crystal & space group & case & theory & remark & result \\
\hline
hydroxylated α-Al2O3(0001), with 15.3 bridging OH per nm² & - & band of the O-H stretch of hydrogen-bonded OH bonded to two Al (the 2nd highest in wavenumber of 4 such; one mode per cell) at the reacting site after the step O-H* + (O)2HfCl2* → (O)3HfCl* + HCl (earlier: HfCl4 binds at O-H and loses Cl as HCl, then the grafted group loses Cl as HCl to another O-H), 1.4 nm² cell & GGA-PBEsol & not checked against measurements; the product may have lower forms; rough, from few k-points & IR intensity per cell summed over both in-plane directions 660 km/mol \\
aqueous ligand substitution [Sb(OH)₃] + H₄SiO₄ → [Sb(H₃SiO₄)(OH)₂] + H₂O & - & ligand, in any protonation state: silicate & ωB97M-V/SMD//B3LYP-D4 with 12 explicit outer waters plus a DLPNO-CCSD(T) correction found without them & not checked against measurements, and ωB97M-V/SMD's mean absolute error on binding constants is 2.5 log units & log K at 25 °C 1.4 \\
Cu & Fm-3m, No. 225 & cleavage along a (111) plane doped with Sn at Cu sites, 18.09 Sn atoms/nm² (1 per primitive in-plane cell), charge-neutral supercell, cleaved between atomic layers 2.06 Å apart & r²SCAN & - & decohesion stress at 0.25 Å opening without atomic relaxation 6.20 GPa; decohesion stress at 0.45 Å opening without atomic relaxation 7.34 GPa; decohesion stress at 0.49 Å opening without atomic relaxation 7.30 GPa; decohesion stress at 0.65 Å opening without atomic relaxation 7.12 GPa; decohesion stress at 0.9 Å opening without atomic relaxation 6.36 GPa; decohesion stress at 1.4 Å opening without atomic relaxation 4.38 GPa \\
excess Ag atom dissolved in methylated organosilicate (SiCOH), one –CH3 per Si & - & 0 charge state, average over supercells & DD-PBE0 on r2SCAN geometries & not checked against measurements; the glass is a bond-switching model & effective migration barrier over 10 Å, measured from the lowest site 0.49 eV \\
adsorbate-free Co (0001) facet & - & surface Co atom (bonded to 9 Co, and to C of the adsorbate; 0.1 Å above the adsorbate-free surface's top heavy atom; one of 2 alike) beside the adsorbed product of the step Co(C5H5)(CO)* → Co(C5H5)* + CO* (earlier: CoCp(CO)2 dissociates at its bond to CO), adsorbed at a surface density of 1.19 × 10¹⁴ per cm² & r2SCAN ΔSCF on r2SCAN+rVV10 geometries & its lab check passed, but had no case like this; the product may have lower forms; about the mean of a spin-split line & E_B(Co 2p3/2) − E_B(substrate Co 2p3/2) 0.36 eV; Co 2p3/2 initial-state shift vs. the substrate line 0.01 eV; final-state contribution to the Co 2p3/2 core-level shift relative to the substrate peak 0.35 eV \\
the aqueous cleavage of the Sc-O bond of Sc(OH)2(H2O)-OSc(OH)2(H2O) (a cluster model of Sc2O3) by water & - & 3 further explicit waters, in pure water, hydrolysis & ωB97M-V/SMD//B3LYP-D4 & this method missed its lab check; the metal has fewer neighbors than in many solids, so may react far more easily than its film; the metal may hold too few waters; ωB97M-V's barriers on metals are below measured ones; forms with a further bridge, which can be much lower, were left out & gas-phase electronic contribution to the activation free energy at 25 °C 39.5 kJ mol⁻¹; implicit-solvent correction to the activation free energy at 25 °C -4.3 kJ mol⁻¹; zero-point energy contribution to the Gibbs free energy of activation at 25 °C -0.6 kJ mol⁻¹; thermal enthalpy contribution to the Gibbs free energy of activation at 25 °C -4.4 kJ mol⁻¹; ΔG‡ − ΔH‡ at 25 °C (entropic term, −TΔS‡) 8.4 kJ mol⁻¹ \\
La₂O₃(0001) (hexagonal, hydroxylated, 10.0 OH/nm²) & - & band of the antisymmetric La-O stretch of O bonded to Hf and three La (mixed with the Hf-O stretch of OH bonded to Hf and two La; skeletal bend at La bonded to eight O; one mode per cell) at the reacting site after the step O-H* + HfCl4 → O-HfCl3* + HCl, simulation cell of 1.2 nm² & GGA-PBEsol & not checked against measurements; one of several forms of this termination; the product may have lower forms; rough, from few k-points & IR intensity per cell summed over both in-plane directions 53 km/mol \\
Ru & P6₃/mmc, No. 194 & W_Ru + N_i defect complex, 2.02 Å pair in a 96-site cell, 4 host atoms common to both first shells, N–Ru coordination number 5 & r²SCAN & not checked against measurements & binding energy (positive for attraction) 0.338 eV \\